Calculated properties

PBEsol run on ScPt2Cu [P4/mmm, No. 123], using the ScPt2Hg cell parameters finished: R at 589 nm = 63.11 %, n(589 nm) = 3.332, 589 nm extinction coefficient = 4.167, n(193 nm) = 1.016, 193 nm extinction coefficient = 1.796
r2SCAN+D3(BJ) run on A7 P [R-3m], -1% biaxial strain in the (0001) plane finished: R at 589 nm = 60.43 %, n(589 nm) = 4.634, 589 nm extinction coefficient = 3.886, n(193 nm) = 1.462, 193 nm extinction coefficient = 3.346 [experimental value: unstrained P (white, I-43m): refractive index 2.093 (at 657 nm)]
r2SCAN run on Y2Zn17 [R-3m], +2.4% biaxial strain in the (0001) plane finished: R at 589 nm = 63.32 %, n(193 nm) = 0.437, 193 nm extinction coefficient = 2.108
MS1 run on VAs [I41md] finished: R at 589 nm = 47.74 %, n(589 nm) = 3.618, 589 nm extinction coefficient = 2.523, n(193 nm) = 1.644, 193 nm extinction coefficient = 3.005